First-principles data

Q: What does PBE+D3 give for triclinic SnCdSiGeO₇ (space group P1) (remark: doubtful: it includes the strain energy of another functional's geometry)?
A: The energy of mixing ΔE_mix (reference states: CdSnGe₂O₇ and CdSnSi₂O₇, both in space group C2) is 2.531 meV/atom.